Calculated properties

HSE06 predicts that a Mo-on-In substitution paired with the O self-interstitial (Mo_In–Oᵢ) in bixbyite In₂O₃ (space group Ia3̄) (charge 0, spin 1/2, on the In site with 6 O at a mean 2.19 Å, about C1 symmetry, nucleus: In with 6 O at 2.13 to 2.31 Å, 3.31 Å from the atom with the most spin) (remark: the isotropic part lacks core polarization) has a smallest-magnitude principal value of the ¹¹⁵In hyperfine tensor of 194 MHz, a ¹¹⁵In A-tensor principal component (middle in magnitude) of 194 MHz and a ¹¹⁵In hyperfine A-tensor eigenvalue with the largest absolute value of 209 MHz.